According to scalar-relativistic MP2, an isolated system of one neutral molybdenum atom and one neutral mercury atom (lowest electronic state found, relative to the separate atoms) (remark: not checked against measurements) has a two-body interaction energy at 1.4 Å separation of 51.28 eV, a two-body interaction energy at 1.5 Å separation of 35.01 eV, a two-body interaction energy at 1.6 Å separation of 24.25 eV, a two-body interaction energy at 1.8 Å separation of 11.28 eV, a two-body interaction energy at 2 Å separation of 4.860 eV and a two-body interaction energy at 2.2 Å separation of 1.843 eV.

According to r2SCAN+rVV10, oxygen-substituted layered hexagonal Al0.75Sc0.25N, held flat, with O on 6.25% of anion sites and charge-compensating vacancies on 2.08% of cation sites (stress-free, one quasi-random Al35Sc12N45O3 cell) has an average Bader charge per Al atom of 2.52 e, an average Bader charge per Sc atom of 1.89 e, an average Bader charge per N atom of -2.35 e and an average Bader charge per O atom of -1.63 e.

At the transition-state theory on optB88-vdW//r2SCAN+rVV10 level, dicarbonyl(methylcyclopentadienyl)(nitrosyl)molybdenum adsorbed on a full inhibitor layer of bis(dimethylamino)dimethylsilane (bound by SiMe2(NMe2)2 + H* → SiC4H12N* + C2H7N; 1.8 per nm²) on amorphous Al2O3 surface bearing 7.2 OH groups per nm² (1.11 nm² cell) (remark: not checked against measurements; one patch of a glass that a learned potential made; the slab has a lower form; with estimated vibrations) shows an Arrhenius activation energy for molecular desorption (250 °C) of 0.72 eV, a log10 k_des (k_des in s⁻¹) for desorption of the intact molecule at 150 °C of 9.2, a log10 k_des (k_des in s⁻¹) for desorption of the intact molecule at 250 °C of 10.9 and a log10 k_des (k_des in s⁻¹) for desorption of the intact molecule at 350 °C of 12.0.

According to DFT-r2SCAN, Ca2Pd3Sb4 [I4/mmm] (r2SCAN structure) has a ρ₀λ product along a (constant mean free path approximation) of 14.4 ×10⁻¹⁶ Ω m², a (ρ₀λ)_c, constant mean free path of 90.7 ×10⁻¹⁶ Ω m² and a resistivity × mean free path (constant MFP, based on direction-averaged conductivity) of 20.0 ×10⁻¹⁶ Ω m².

At the PBEsol + Boltzmann transport level, CsCl-type RuAl(110) roughened by a two-layer-high mound of about one monolayer of its own atoms (101 Å² surface cell) (remark: the same calculation in r2SCAN missed its lab check on pure metals) shows a diffuse scattering fraction 1 - p (0 for specular scattering) of 0.814, a resistivity increase due to surface scattering times film thickness, per surface, for thick films, averaged over the direction of current flow of 8.84 μΩ cm nm, a (ρ − ρ_bulk)·d per surface of a thick film, current parallel to [001] of 5.14 μΩ cm nm and a (ρ − ρ_bulk)·d per surface of a thick film, current parallel to [1-10] of 12.56 μΩ cm nm.

At the DFT-PBEsol level, titanium-doped HfO2 in the polar Pca2_1 phase, Ti on 9.38% of cation sites (stress-free, one quasi-random Hf29Ti3O64 cell, uniform polarization reversal with the polar and spacer layers swapping roles) (remark: the same calculation in r2SCAN+rVV10 missed its lab check; real films switch at far lower fields) shows an intrinsic switching field from the maximum slope of the energy path, forward of 11.7 MV/cm and an intrinsic coercive field from the maximum slope of the switching path, backward of 11.7 MV/cm.

At the r2SCAN+rVV10 level, zinc blende Al0.67Sc0.33N with Zn on 12.5% of the cation sites and compensating vacancies on 4.17% of the N sites (stress-free, one quasi-random Al26Sc16Zn6N46 cell) (remark: not checked against measurements) shows an a lattice parameter of 4.561 Å.

At the HSE06 on r2SCAN geometries level, an O atom (neighbours Zn at 1.99 Å (which has 4 O), In at 2.17 Å (6 O), In at 2.25 Å (6 O), In at 2.27 Å (6 O); 2.47 Å from the defect) at interstitial H (charge 0; as H on metal; nearest metals Zn at 1.8 Å, Zn at 1.9 Å, In at 2.5 Å, Ga at 2.8 Å and Zn at 3.4 Å) in melt-quenched amorphous InGaZnO4 (quench rate 3 K/ps) (remark: a learned potential made the glass; the structure isn't a minimum in HSE06; this form is never the stable one in HSE06) shows an isotropic hyperfine interaction constant of the ¹⁷O nucleus of -22.4 MHz, a ¹⁷O hyperfine tensor eigenvalue closest to zero of -8.7 MHz, an intermediate-magnitude ¹⁷O A-tensor principal component of -8.9 MHz and a principal ¹⁷O HFCC (largest in magnitude) of -49.7 MHz.

At the r2SCAN+rVV10 level, bis(ethylcyclopentadienyl)ruthenium adsorbed on a full inhibitor layer of butyltrihydroxysilane (bound by Si(nBu)(OH)3 → SiC4H11O3* + H*; 2.8 per nm²) on methyl-functionalized amorphous SiO2 (model of SiOCH) with 2.8 Si-CH3/nm² and 1.4 OH/nm² (1.45 nm² cell) (remark: not checked against measurements; one patch of a glass that a learned potential made; the slab may have a lower form) shows a non-dissociative adsorption energy (negative if bound) of -0.79 eV.

At the rev-vdW-DF2 level, CCHCHCCHCO* dissociation into CHCCHCHC* and CO* on Rh(211) (remark: this method missed its lab check) shows an activation barrier relative to the adsorbed reactant of 0.57 eV.

At the r2SCAN+rVV10 level, the etch step (*Si)3Si(OH) + H2O(g) + H2O(g) → (*Si)2Si(OH)2 + *SiH + H2O(g) (H2O breaking the Si-Si back bond, with a second H2O as the proton's relay) on H-covered Si(111) with one adatom bound to each topmost Si (1.15 nm² cell) shows a Si-O distance at the transition state (a bond that the reaction forms) of 1.75 Å, a O-H distance at the transition state (a bond that the reaction forms) of 1.01 Å, a Si-H distance at the transition state (a bond that the reaction forms) of 1.88 Å, a O-H distance at the transition state (a bond that the reaction breaks, shorter of two) of 1.28 Å, a O-H distance at the transition state (a bond that the reaction breaks, longer of two) of 1.61 Å and a scissile Si–Si bond length in the transition-state geometry of 2.83 Å.

According to HSE06 (partly with r2SCAN force constants) + T-matrix and Boltzmann transport, nickel in an interstitial position (Ni_i) in zincblende BAs (neutral, 1e20 defects/cm³) (remark: the same calculation in r2SCAN missed its lab check) has a lattice thermal conductivity at 300 K with defect scattering from force-constant changes only (defect mass neglected) of 190 W/(m K).

At the RPBE//r2SCAN+rVV10 level, the reaction Sn (second layer) + Si (top layer) → Sn (top layer) + Si (second layer) (direct exchange between the top two layers; the two bonded atoms swap places directly, with no adatom or vacancy to help) on Cl-covered Si(001)-2×1, strained by −1.5% in its plane (2.29 nm² cell) (remark: not checked against measurements) shows an energy barrier of 2.31 eV, an Ea,rev of 2.43 eV and an energetic span δE, max(Ej − Ei) with state j after state i of 2.40 eV.

According to LC-ωPBE, vacant O site near the junction of Si4O5N2 with the (001) surface of Si (4.7 Å into the amorphous Si4O5N2 from interface 1, total charge 0, reaction: among the atoms of Si-Si + a free H atom, a step that forms Si-H) (remark: one path at one site in one model; a more direct path may be much lower; a doubtful saddle; no saddle lies above both ends; not checked against measurements) has an Ea,rev of 3.44 eV.

At the HSE06 ΔSCF on r2SCAN+rVV10 geometries level, a Cl atom (bonded to B, and to Hf of the surface) of intact adsorbed BCl3 on amorphous HfO2 bearing 6.7 OH groups per square nanometer (coverage 0.84 per nm²) (remark: its lab check passed, but had no case like this; one small patch, and a learned potential made the glass; a bond of the surface opens) shows a Cl 2p3/2 binding energy (referenced to the vacuum level of the adsorbate-free surface, calibrated to one measured line) of 203.59 eV.

According to CCSD(T)//ωB97X-D3(BJ), the homogeneous gas-phase protolytic reaction between SiH(CH3)3 and HCl producing SiHCl(CH3)2 and CH4 (remark: the same calculation in ωB97M-V missed its lab check on activation energies) has an enthalpy of the singlet transition state relative to the separated reactants at 298 K of 157.7 kJ mol⁻¹.

At the DFT-PBEsol level, interstitial F at the C54-TiSi2(001)/Ti-terminated TiN(111) coincidence interface (one solute atom per 1.38 nm², matched at 7:19 surface cells, rotated by 4.2°, TiN strained by -3.1% and -3.6%, with a the shortest axis and c the longest) (remark: not checked against measurements; an idealized interface, with no sites tried inside the TiN; the host has moments that may be an artifact; the interface was relaxed in a higher electronic state) shows a segregation energy at the most stable site, relative to an interstitial site in bulk TiSi2 (negative = favourable) of -2.66 eV.

At the HSE06 on r2SCAN geometries level, an O atom (neighbours Ga at 1.81 Å (which has 4 O), In at 2.10 Å (5 O), In at 2.19 Å (6 O); 2.87 Å from the defect) at an O vacancy (charge +2; the missing O was bonded to 1 In, 1 Ga and 1 Zn; nearest metals Zn at 2.1 Å, Ga at 2.7 Å, In at 2.9 Å, Zn at 3.4 Å and Ga at 3.5 Å) in a-In–Ga–Zn–O with cation ratio In:Ga:Zn = 1:2:1 (remark: such values missed their lab check; a learned potential made the glass; includes a lasting rearrangement of the glass) shows an electric quadrupole coupling constant C_Q of the O-17 nucleus of 4.43 MHz and a ηQ of 0.72.

According to optB88-vdW//rev-vdW-DF2, the reaction SiCl3OH* → SiCl2OH* + Cl* on Ru/Si-terminated CsCl-type RuSi(110) (remark: not checked against measurements) has a reaction energy with each species adsorbed separately of -0.78 eV.

At the ωB97M-V/C-PCM//B3LYP-D4 level, Si–N bond cleavage in Si(NH2)2(OH)-N(SiH3)2 (silicon nitride cluster model) via acid hydrolysis with aqueous H3O⁺ (3 further explicit waters, etchant at 1 mol/L, associative path) (remark: this method missed its lab check) shows a ΔG(separated reactants → reactant complex) at 25 °C of -15.7 kJ mol⁻¹, a Gibbs free energy of the first transition state (Si-O bond formation) relative to the separated reactants at 25 °C of 1.7 kJ mol⁻¹, a free energy of intermediate 1 (adduct) at 25 °C with respect to the separated reactants of -12.2 kJ mol⁻¹, a G(TS2, 3 H transfers) − G(separated reactants) at 25 °C of 15.4 kJ mol⁻¹, a ΔG of the second intermediate vs. separated reactants (adduct, 25 °C) of -62.9 kJ mol⁻¹ and a free-energy change at 25 °C on going from the isolated reactants to the third transition state (formation of the Si-O bond) of -30.4 kJ mol⁻¹.

According to vdW-DF2, CoCp2 adsorbed on Ir(111), with a quarter layer of O in fcc hollows (2×2) (coverage 0.98 per nm², intact) (remark: not checked against measurements) has an E_ads (negative for stable adsorption) of -1.39 eV.

At the binary-encounter-Bethe (BEB) theory on Hartree-Fock orbitals with an ωB97M-V threshold level, gaseous PtI2 (name: platinum diiodide) (remark: not checked against measurements; its ionization threshold is unsure; Hartree-Fock's electronic state may differ from DFT's) shows an electron-impact ionization rate constant (Maxwellian EEDF, Te = 2 eV) of 8.5e-16 m³/s, an electron-impact ionization rate constant (Maxwellian EEDF, Te = 3 eV) of 5.8e-15 m³/s, an electron-impact ionization rate constant (Maxwellian EEDF, Te = 5 eV) of 3.2e-14 m³/s and an electron-impact ionization rate constant (Maxwellian EEDF, Te = 10 eV) of 1.4e-13 m³/s.

At the ωB97M-V//ωB97X-D3(BJ) level, the gas-phase dissociative ionization e⁻ + HCOOMe → CH2OCHO⁺ + H + 2 e⁻ (parent molecule: methyl formate) shows a thermochemical onset at 0 K of 11.96 eV.

According to LAK on r2SCAN geometries, an O atom (bonded to 3 In and 1 Ga; 3.06 Å from the defect) at an O vacancy holding two H (charge +2; as one H on metal and a hydroxyl; the missing O was bonded to 1 In and 2 Ga; nearest metals Ga at 1.7 Å, Ga at 2.2 Å, In at 2.4 Å, In at 3.2 Å and Ga at 3.4 Å) in amorphous indium gallium oxide with an atomic In:Ga ratio of 3:1 (remark: such values missed their lab check; a learned potential made the glass; includes a lasting rearrangement of the glass) has an electric quadrupole coupling constant C_Q of the O-17 nucleus of 1.17 MHz.

At the DFT-r2SCAN level, Mg substituting for Si at the (112)[1-10] symmetric tilt grain boundary in C11b MoSi2 (substituting on the most compressed Si site, one solute atom per 0.82 nm²) (remark: not checked against measurements) shows a segregation energy relative to a substitutional site in bulk MoSi2 (negative = favorable segregation) of 0.03 eV.

According to DFT-r2SCAN, the coherent twin boundary through the cations on (111) in ScN [Fm-3m] has an expansion normal to the fault plane of 0.091 Å.

At the scalar-relativistic Hartree-Fock level, an isolated system of one neutral arsenic atom and one neutral molybdenum atom (lowest electronic state found, relative to the separate atoms) (remark: not checked against measurements) shows a two-body interaction energy at 1.3 Å separation of 48.68 eV, a two-body interaction energy at 1.4 Å separation of 32.25 eV, a two-body interaction energy at 1.5 Å separation of 21.09 eV, a two-body interaction energy at 1.6 Å separation of 13.75 eV, a two-body interaction energy at 1.8 Å separation of 5.696 eV and a two-body interaction energy at 2 Å separation of 2.065 eV.

At the PW6B95-D3(BJ)//ωB97X-D3(BJ) level, the homogeneous gas-phase protolytic reaction between AlH(CH3)2 and H2O2 producing Al(CH3)2(OOH) and H2 (remark: the same calculation in ωB97M-V missed its lab check on activation energies) shows an enthalpy of the singlet transition state relative to the separated reactants at 298 K of -23.4 kJ mol⁻¹.

According to PBEsol + Boltzmann transport with a constant mean free path, Ca4Ni4Ge3 [Cmcm] (r2SCAN structure, axes a < b < c) (remark: the same calculation in r2SCAN missed its lab check; so anisotropic that a polycrystal's value can lie far from the mean) has an effective carrier density derived from the magnitude of the averaged Hall coefficient at 295 K of 1.27 ×10²² cm⁻³ and a Hall mobility μH at 295 K per nanometer of mean free path of 2.34 cm² V⁻¹ s⁻¹.

According to RPBE, a molybdenum-vacancy complex (V_Ru–Mo_Ru) in hexagonal close-packed Ru (in the lowest form on its migration path) (remark: a rival form or path lies close; the same calculation in PBEsol missed its lab check) has a lowest principal value of the force dipole tensor (positive when it dilates the crystal) of -5.7 eV, a second-largest principal component of the elastic dipole tensor (positive if the defect expands the lattice) of -4.2 eV and a maximum eigenvalue of the elastic dipole tensor Pij (positive = expansive) of -2.9 eV.

At the r2SCAN with HSE06 band edges level, substitutional carbon on the tantalum site (C_Ta) in ferroelectric LiTaO3 [R3c] (remark: this method missed its lab check) shows a q_max (stable charge states) of 3 e and a lower end of the stable charge-state range of -1 e.

According to ωB97X-D3(BJ), TiI4 + Al(C2H5)3 → Ti(C2H5)I3 + Al(C2H5)2I (gas-phase ligand exchange) has a length of the new titanium–carbon bond in the first reaction product of 2.01 Å, a Mayer bond order of the first product's new titanium–carbon bond of 1.17, a q_Ti (Hirshfeld, product 1) of 0.27 e, a length of the newly formed Al–I bond in the second product of 2.47 Å, a Mayer bond order of the second product's new aluminum–iodine bond of 1.15 and a Hirshfeld charge of the aluminum atom in the second product of 0.51 e.